Computed values

r2SCAN run on Hf3BN2 in Immm, interstitial Co finished: binding energy of one added Co atom = -4.79 eV, volume that one added Co atom takes up = 15.8 Å³, change of the cell's net moment with one Co atom added = 0.00 μB
r2SCAN run on BaNb7O9 in P4/mmm, interstitial Co finished: binding energy of one added Co atom = -3.15 eV, volume that one added Co atom takes up = 7.7 Å³, change of the cell's net moment with one Co atom added = 2.32 μB